Calculated properties

Sr2LuSbO6 (I4/m) was studied in r2SCANh, where its total magnetic moment per atom equals 0.00 μ_B/atom.
Li2V5F12 (P312) was studied in GGA-PBE, where its maximum atomic magnetic moment μ_max equals 2.26 μ_B, its saturation magnetisation μ_0M_s equals 0.46 T and its FM stabilisation energy against the most favourable competing order equals -66 meV per magnetic atom.
Ca5H (R-3m) was studied in r2SCAN+rVV10, where its ΔEf equals -0.09 eV atom⁻¹.
NiScF6 (R-3) (element: Ni) was studied in PBEsol+U+V (U and V by linear response), where its maximum local magnetic moment (PBEsol+U+V) equals 2.18 μ_B.
Zn2P2Se6 (R-3) was studied in HSE, where its computed smallest direct band-gap energy Eg,dir equals 2.50 eV.
Within r2SCAN+U, Ba2MnNbO6 (I4/mmm) is found to have a volume per atom of 13.5 A^3/atom.
Within r²SCAN, CsNa2Sb (Fm-3m) is found to have a total magnetic moment per atom of 0.00 μ_B/atom.
Lu2HfRe5Al (P-3m1) was studied in r²SCAN, where its total magnetic moment per atom equals 0.00 μ_B/atom.